compound	space group	method	compression modulus [GPa]
tetragonal Al3PAs2	I-4m2	PBEsol+D3(BJ)	81
orthorhombic Mg4STeSe2	Amm2	HISS	49
cubic TiRu2In	Fm-3m	LDA	230
LaBiO2S	P21/m	PBEsol	80
tetragonal Ca2InSn	P4/mmm	PET-OMat-S (machine-learned potential)	34
monoclinic Mn3FeB4	Pm	PBEsol	292
tetragonal Ba2IrH5	I4mm	MACE-MPA-0 (machine-learned potential)	35
rhombohedral Zr3Se2S	R32	GFN1-xTB (tight binding)	56